Crystal	Case	Method	Remark	¹⁷O QCC (C_Q) [MHz]
amorphous InGaZnO4 of low density (5.53 g/cm³)	O atom (bonded to 2 In and 2 Zn; 3.28 Å from the defect) at interstitial H (charge -1; as H on metal; nearest metals In at 1.9 Å, In at 2.3 Å, Ga at 3.2 Å, In at 3.2 Å and In at 3.3 Å)	LAK on r2SCAN geometries	such values missed their lab check; a learned potential made the glass; usually not the lowest form at this charge; the sign means little, as η is near 1	-1.66